DFT results

According to r2SCAN-D4//ωB97X-D3(BJ), gaseous Mo(N(CH3)2)Br3 (remark: the singlet is spin-contaminated, so the true gap may be twice this) has a ΔE<sub>ST</sub> (singlet minus triplet) of 35.1 kJ/mol. At the ωB97M-V//ωB97X-D3(BJ) level, gaseous ReCl4I (remark: the singlet is spin-contaminated, so the true gap may be twice this; strong spin-orbit coupling is left out) shows a ΔE<sub>ST</sub> (singlet minus triplet) of 32.4 kJ/mol. According to PBE0-D3(BJ)//ωB97X-D3(BJ), gaseous Ni(CH3N(CH3)NH)(tmeda)Cl (tmeda: tetramethylethylenediamine) (remark: a ground state's spin is unsure) has a ΔE<sub>ST</sub> (singlet minus triplet) of 6.1 kJ/mol. According to PW6B95-D3(BJ)//ωB97X-D3(BJ), gaseous Mo(CH3)Br3 (remark: the singlet is spin-contaminated, so the true gap may be twice this) has a ΔE<sub>ST</sub> (singlet minus triplet) of 34.6 kJ/mol.